CaSiSe₃ [Pm3̄m, cubic]; HISS; bulk modulus 66 GPa